Formula & Symmetry & Case & Theory & Result \\
\hline
MnFePt & P3m1 & on the lattice of MnFeNi & DFT-PBEsol & density of states within about 0.2 eV of the Fermi level 1.080 states/eV per atom; mean Fermi velocity 3.707 10⁵ m/s \\
InGaAlP3 & Cm & - & DFT-PBE & shortest distance from P to its first shell of neighbours 2.376 Å; longest distance from P to its first shell of neighbours 2.577 Å \\